GaRu2V [P42/mmc] by DFT-PBEsol → average volume per atom 13.2 A^3/atom